1. OH⁻-mediated Ge–Si bond scission in the SiGe model cluster GeH2(OH)-SiH3 in water, 3 further explicit waters, etchant at 1 mol/L, associative path: LC-ωPBE-D3(BJ)/SMD//B3LYP-D4 (remark: this method missed its lab check) Gibbs energy of the product complex relative to the separated reactants (25 °C) 3.4 kJ/mol
2. Sc_Li defect at the (11-20) 180° domain wall in R3c LiNbO3, the Y wall, charge +2, defect at (0.25, 0.25, 0.25) of the non-polar parent's rhombohedral cell, one defect per 82 Å² of wall: r2SCAN on r2SCAN+rVV10 geometries (remark: not checked against measurements) barrier for the same area of wall without the defect 0.214 eV